DFT results

Cs2TlFeF6(110) slab (No. 225), 9.9 Å film by GGA-PBE => ionization potential 5.2 eV
ZrO2(100) slab (No. 137), 9.0 Å film by GGA-PBEsol => ionization potential 5.1 eV
WMoS4 (C2/m), sheet, 2 layers by DFT-LDA => ionization potential 5.6 eV
monoclinic InSe, freestanding sheet, 4 layers by r²SCAN => ionization potential 5.7 eV
BaNCSCl(010) slab (No. 11), 9.1 Å film by optB86b-vdW => ionization potential 5.8 eV
BiSbSe2Te (R3m), sheet, 2 layers by r²SCAN+D3(BJ) => ionization potential 5.6 eV
PtS2 (No. 164), freestanding sheet, 3 layers by PBE+D3(BJ) => ionization potential 5.4 eV
HfSTe, freestanding sheet, under +2% of biaxial strain in its plane by GGA-PBEsol (remark: doubtful) => ionization potential 4.8 eV
InGaAlN3 (P3m1), (11-20) surface, 6.5 Å film by HSE06@PBE => ionization potential 6.2 eV
InGaS3(010) slab (No. 8), 5.7 Å film by GGA-PBEsol => ionization potential 6.0 eV
In4NP3(11-20) slab (No. 160), 4.1 Å film by GGA-PBE => ionization potential 5.4 eV
Sc2Se2Te (R-3m), sheet, 3 layers by optB86b-vdW => ionization potential 5.8 eV
Nb2S5 (Pmmn), sheet, 1 layer by rVV10 => ionization potential 6.7 eV
GeBi2Te4 (No. 160), freestanding sheet, 2 layers by rSCAN (remark: doubtful) => ionization potential 4.3 eV
GaBP2 (P3m1), (11-20) surface, 3.5 Å film by GGA-PBEsol => ionization potential 5.6 eV
hexagonal La2O3 (P-3m1), (0001) surface, 6.2 Å film by GGA-PBE => ionization potential 5.6 eV